Computed values

a short-circuited Fe(001)/BaTiO3(001)/Fe(001) capacitor with a tetragonal P4mm film (16 cation planes thick, ending in TiO2 below and BaO above, bcc Fe strained to fit the film, abrupt single-domain model, polarized away from the top interface, reached by spontaneous reversal from the opposite polarity) was studied in HSE06 band edges on the r2SCAN+rVV10 line-up (remark: this method missed its lab check; carriers spilled into the film in r2SCAN+rVV10, so barriers and fields reflect a pinned band edge, not the interface), where its electron barrier (interface that the polarization points away from) equals 0.28 eV, its electron barrier (interface that the polarization points toward) equals 0.25 eV, its hole barrier (interface that the polarization points away from) equals 3.05 eV and its hole barrier (interface that the polarization points toward) equals 3.08 eV.

Within PBEsol ΔSCF on r2SCAN+rVV10 geometries, a Hf atom (in a molecule with no bond to the surface; bonded to 12 C) of intact adsorbed HfCp2Me2 on silanol-terminated SiO2 (α-cristobalite, (101) face) with 4.9 single ≡Si–OH sites per nm² (coverage 0.61 per nm²) (remark: its lab check passed, but had no case like this; its calibration, in a metal, may not carry over; less sure for a transition metal in a compound) is found to have a core-level Hf 4f7/2 binding energy (from the vacuum level of the adsorbate-free surface, calibrated to one measured line) of 20.55 eV.

orthorhombic antipolar Hf0.5Zr0.5O2 (space group No. 61, Pbca) containing magnesium on 6.25% of its cation sites and charge-balancing oxygen vacancies on 3.12% of its O sites (clamped to the polar phase's (001) plane at 0% biaxial strain, in its own lowest orientation, one quasi-random Hf15Zr15Mg2O62 cell) was studied in r2SCAN+rVV10 (remark: not checked against measurements), where its energy relative to the polar Pca21 film equals -11.4 meV per formula unit.

Within r2SCAN+rVV10//rev-vdW-DF2, the reaction Ru(acac)2(CO)2* → Ru(acac)(CO)2* + acac* on Al-terminated RuAl(100) (acac: acetylacetonate) (remark: this method puts whole depositions too far uphill) is found to have a reaction energy (each species adsorbed separately) of -1.42 eV.

Within r2SCAN molecular dynamics, one impact of a neutral 50 eV Ar atom on rearranged form of bare β-Si3N4(0001) (incident along the normal, on a line that passes 1.78 Å from N 0.8 Å below the top and 0.46 Å from Si 1.9 Å below the top, slab at 0 K, depths below the host's highest atom, negative above it) (remark: one trajectory, not a mean) is found to have a depth of the projectile (at 0.8 fs) of -2.12 Å, a depth of the projectile (at 5 fs) of -1.47 Å, a depth of the projectile (at 9.2 fs) of -0.82 Å, a depth of the projectile (at 13.5 fs) of -0.17 Å, a depth of the projectile (at 18.1 fs) of 0.47 Å and a depth of the projectile (at 20.3 fs) of 0.71 Å.

Within DFT (PBEsol), the molybdenum impurity atom on the (110) facet of W in No. 229 (unreconstructed, with the step along [1-11], on the vicinal (5 4 -1) surface with terraces 11.6 Å wide, one Mo per 8.2 Å of step, with Mo in place of a top-layer W atom at the step's foot) is found to have a height above the unrelaxed step edge of -2.19 Å, an offset from the unrelaxed step edge towards the lower terrace of 1.32 Å and a shortest Mo-W distance of 2.67 Å.

A neutral N atom on Si's site in clean Si(001)-(2×1) with its surface layer replaced by Ge (2.36 nm² cell) was studied in rev-vdW-DF2//r2SCAN+rVV10 (remark: r2SCAN+rVV10 missed its lab check; includes a rearrangement of the surface), where its segregation energy from the ninth atomic layer to the second atomic layer (negative if favourable) equals -1.13 eV, its segregation energy from the ninth atomic layer to the third atomic layer (between the dimer rows) (negative if favourable) equals -0.13 eV, its segregation energy from the ninth atomic layer to the third atomic layer (under a dimer row) (negative if favourable) equals -1.21 eV, its segregation energy from the ninth atomic layer to the fourth atomic layer (between the dimer rows) (negative if favourable) equals -0.14 eV, its segregation energy from the ninth atomic layer to the fourth atomic layer (under a dimer row) (negative if favourable) equals -1.09 eV and its segregation energy from the ninth atomic layer to the sixth atomic layer (negative if favourable) equals -0.06 eV.

Within HSE06 on r2SCAN geometries, an O atom (neighbours Zn at 1.87 Å (which has 4 O), Ga at 1.87 Å (3 O), Zn at 1.91 Å (4 O); 2.42 Å from the defect) at an O vacancy (charge 0; the missing O was bonded to 1 Ga and 3 Zn; nearest metals Ga at 1.5 Å, Zn at 1.6 Å, Zn at 2.7 Å, Zn at 2.8 Å and Zn at 3.1 Å) in amorphous Ga-Zn mixed oxide with a molar Ga-to-Zn ratio of 1:5 (remark: such values missed their lab check; a learned potential made the glass) is found to have a quadrupole coupling C_Q of ¹⁷O of 4.54 MHz and a field-gradient asymmetry η of 0.42.